ordered LiMg0.5Cd0.5Bi (P-4m2), neutral Li interstitial (Li_{i}), 24-atom cell, from the pure elements
functional: DFT (PBEsol)
remark: doubtful
defect formation energy: -0.16 eV